compound, space group, case, theory, VBM depth below vacuum [eV]
rhombohedral GaAuO₂(011̄5) slab, R3̄m, "half a layer of Au termination above O, from the bulk band edges", r²SCAN, 5.17
monoclinic VCrCa₂O₇(2 0 1̄) slab, Cm, "2 O termination above O, from the bulk band edges", r2SCAN+U, 5.51
rhombohedral CH₃O₃PPb(112̄0) slab, R3̄, "H termination above half a layer of H and C, from the bulk band edges", HSE, 6.85
tetragonal In₃Ru(0 0 1) slab, P4₂/mnm, "half a layer of In termination above RuIn, from the bulk band edges", r²SCAN, 4.40